Simulation summary

Crystal  Space group  Case  Theory  Lattice parameter a [Å]  c lattice constant [Å]  Average bond length at the dopant site (4 nearest neighbors) [Å]  Relative variation of the volume per atom [%]
ZnTe  P6422  Au substituting for Zn, 1 in 12  r²SCAN  4.310  9.665  2.751  0.298